Simulation summary

Calculations on MgZn₂WAs₄ (I4̄2m) with r2SCAN yield a V/N of 23.8 Å3/atom.
With PBEsol, we obtain for Mo6Sn2O (Fm-3m) a DOS near EF (about ±0.2 eV) of 0.840 states/eV per atom, a G_VRH of 47.48 GPa, a Hill Young's modulus EH of 132.8 GPa, a single-crystal elastic constant C11 of 290.6 GPa, a single-crystal elastic constant C12 of 181.2 GPa and a single-crystal elastic constant C44 of 43.19 GPa.
Calculations on IrIn6 (P4/mmm) (at 1 GPa) with PBEsol yield a V/N of 23.2 Å3/atom.
With r2SCAN, we obtain for YScO₄ (Cm) (ε_biax = -1% in the (010) plane) a static εr of 12.7.
Calculations on CaRuAl₂ (P4/mmm) with PBEsol yield a ρ × λ (directional average) of 18.09 10⁻¹⁶ Ω m², an in-plane ρ0 × λ (⊥ c) of 16.25 10⁻¹⁶ Ω m², a c-axis resistivity–mean free path product of 23.39 10⁻¹⁶ Ω m², a ν_VRH of 0.212, a vL (polycrystal) of 6.272 km s⁻¹ and a transverse sound velocity vt of the polycrystalline aggregate of 3.792 km s⁻¹.
Calculations on LuHCl (R3̄m) with r2SCAN+D3(BJ) (remark: without LO-TO splitting) yield a highest phonon wavenumber at q = 0 (without LO–TO splitting) of 1179 cm^-1.
Calculations on K₂GeH₆ (P3̄m1) with AFQMC yield a cohesive energy (E_coh) of 2.242 eV per atom.
With HSE06, we obtain for TiCoNiZn (F222) a calculated Eg of 0.00 eV.